CuGeP2 (I-42d)
functional: PBEsol
K0: 94 GPa